{"formula": "ordered In0.5Ga0.5P", "sg": "P1, no. 1", "lab value": "In0.5Ga0.5P (phase not stated): band gap 1.86 eV (lattice-matched to GaAs; varies with ordering)", "xc": "HSE", "computed widest DOS gap near the Fermi level EF [eV]": 1.927, "computed HOMO-LUMO energy gap ΔEHL [eV]": 1.927}
{"formula": "Ru2Co3", "sg": "C2/m, no. 12", "case": "(100) facet, film 3.6 angstroms in thickness", "xc": "r²SCAN", "electronic density of states near the Fermi level (within about 0.2 eV) [states/eV per atom]": 0.990, "near-EF spin polarization [%]": -41.40, "largest atomic spin magnetic moment [μ_B]": 2.113}
{"formula": "chalcopyrite cadmium germanium arsenide", "case": "bismuth-on-cadmium substitution, 1 out of 8", "xc": "PET-OMAD-S (machine-learned potential)", "substitution energy E_sub [eV]": 1.30}
{"formula": "NbW3CN3", "sg": "Cm, no. 8", "case": "antimony-on-tungsten substitution (next to 1 C and 5 N), 1 out of 9", "xc": "r2SCAN+SOC", "remark": "doubtful: it includes the strain energy of another functional's geometry", "substitution energy E_sub [eV]": 4.14}
{"formula": "In3AlP2As2", "sg": "C2", "case": "neutral In interstitial, 32-atom cell, from the pure elements", "xc": "AM05", "remark": "doubtful: it includes the strain energy of another functional's geometry", "energy of formation [eV]": 3.23}
{"formula": "Pt4Au5", "sg": "I4/mmm, no. 139", "case": "neutral interstitial hydrogen, 27 atoms/cell", "xc": "HSE03", "electronic density of states near the Fermi level (within about 0.4 eV) [states/eV per atom]": 0.504}
{"formula": "CoIr3Sb4P4", "sg": "P1, no. 1", "xc": "PET-OMat-S+D3(BJ) (machine-learned potential)", "E_f [eV/atom]": -0.55}
{"formula": "Cs2Ni3S4", "sg": "Fmmm, no. 69", "case": "(110) facet, film 7.6 angstroms in thickness", "xc": "GGA-PBEsol", "specific surface energy [J/m^2]": 0.81}
{"formula": "Hf4Zr2FeAs2", "sg": "Amm2, no. 38", "xc": "HSE", "computed band gap Eg [eV]": 0.00}
{"formula": "YAgW2O8", "sg": "C2/m, no. 12", "case": "neutral antisite silver on the tungsten sublattice (4-fold site), 24 atoms/cell", "xc": "r²SCAN", "mean outward NN displacement Δr around the defect [Å]": 0.089, "maximum displacement of a host atom from its unrelaxed position [Å]": 0.586}
{"formula": "Hf4Zr3C7", "sg": "R-3m", "case": "neutral Zr vacancy (site 2 of 2), 42-atom cell, from the pure elements", "xc": "HSE", "remark": "doubtful: it includes the strain energy of another functional's geometry", "energy of formation [eV]": 10.91}
{"formula": "titanium trialuminide", "sg": "I4/mmm, no. 139", "xc": "r2SCAN+SOC", "electronic density of states near the Fermi level (within about 0.4 eV) [states/eV per atom]": 0.356}
{"formula": "K2PbSn2Se4", "sg": "C2/m, no. 12", "case": "(010) facet, film 4.2 angstroms in thickness", "xc": "LDA", "IP [eV]": 4.69}
{"formula": "Zr5CdPb3", "sg": "P63/mcm, no. 193", "xc": "LDA", "electronic density of states near the Fermi level (within about 0.4 eV) [states/eV per atom]": 0.796}
{"formula": "orthorhombic beryllium silicon nitride", "sg": "Pna21, no. 33", "case": "(010) facet, film 5.7 angstroms in thickness", "xc": "r²SCAN", "conduction band minimum below the vacuum level [eV]": 2.24}
{"formula": "Cu3Al4", "sg": "R-3m, no. 166", "xc": "PET-OMat-S (machine-learned potential)", "mean atomic volume [A^3/atom]": 14.0}